DFT results

Q: What does r2SCAN+rVV10 give for Ba$_{2}$La$_{2}$Se$_{5}$ (Cmce, #64)?
A: The bulk modulus is 52 GPa.

Q: What does r2SCAN+U give for Ca$_{6}$MnSc(BO$_{3}$)$_{6}$ (P$\bar{1}$, #2)?
A: The bulk modulus is 69 GPa.

Q: What does r2SCAN+D4 give for V$_{2}$O$_{5}$ (divanadium pentoxide) (C2/m, #12)?
A: The bulk modulus is 73 GPa.
Experiment gives V2O5 (Pmmn) a bulk modulus of 50 GPa.

Q: What does r2SCAN meta-GGA give for Zr$_{2}$BC (Cmcm, #63)?
A: The bulk modulus is 200 GPa.

Task: estimate the r2SCAN meta-GGA result for Y$_{4}$PtCd (F$\bar{4}$3m, #216).
Answer: bulk modulus 63 GPa

Task: estimate the r2SCAN+rVV10 result for CsLiBrCl (P4/nmm, #129).
Answer: bulk modulus 20 GPa

Q: What does r2SCAN meta-GGA give for Cu2HfGa (Fm-3m)?
A: The bulk modulus is 149 GPa.

Task: estimate the r2SCAN meta-GGA result for Ta$_{2}$Ni$_{3}$Se$_{8}$ (Pbam, #55).
Answer: bulk modulus 32 GPa

Task: estimate the r2SCAN+rVV10 result for Cs$_{6}$ReAs$_{4}$ (P6$_{3}$mc, #186).
Answer: bulk modulus 16 GPa

Task: estimate the r2SCAN meta-GGA result for Ti2NbPd (Fm-3m).
Answer: bulk modulus 156 GPa

Q: What does r2SCAN meta-GGA give for BaNiO3 (Pm-3m)?
A: The bulk modulus is 139 GPa.

Q: What does r2SCAN meta-GGA give for HfV2O7 (Pa-3)?
A: The bulk modulus is 79 GPa.

Q: What does r2SCAN meta-GGA give for Zr$_{2}$Nb$_{2}$C$_{3}$ (R$\bar{3}$m, #166)?
A: The bulk modulus is 227 GPa.

Q: What does r2SCAN meta-GGA give for Zn2(BO3)(OH) (P21)?
A: The bulk modulus is 29 GPa.

Q: What does r2SCAN meta-GGA give for Lu3Mg2CrS8 (R-3m)?
A: The bulk modulus is 72 GPa.

Task: estimate the r2SCAN meta-GGA result for HfFeAl$_{5}$ (P4/mmm, #123).
Answer: bulk modulus 111 GPa

Q: What does r2SCAN meta-GGA give for Sr3CdO4 (R-3c)?
A: The bulk modulus is 86 GPa.

Q: What does r2SCAN+D4 give for Sb$_{2}$S (P$\bar{3}$m1, #164)?
A: The bulk modulus is 33 GPa.

Task: estimate the r2SCAN+rVV10 result for CdAlSbSe (I2$_{1}$2$_{1}$2$_{1}$, #24).
Answer: bulk modulus 50 GPa

Task: estimate the r2SCAN meta-GGA result for MgHgSe$_{2}$ (I$\bar{4}$2d, #122).
Answer: bulk modulus 49 GPa

Q: What does r2SCAN+rVV10 give for Zr$_{3}$WN$_{6}$ (Ia$\bar{3}$, #206)?
A: The bulk modulus is 240 GPa.

Task: estimate the r2SCAN meta-GGA result for alpha-CuVO$_{3}$.
Answer: bulk modulus 128 GPa

Q: What does r2SCAN meta-GGA give for Hf$_{2}$Zr$_{2}$O (P4/mmm, #123)?
A: The bulk modulus is 138 GPa.

Task: estimate the DFT (PBEsol) result for pilsenite (Bi$_{4}$Te$_{3}$) (R$\bar{3}$m, #166).
Answer: bulk modulus 42 GPa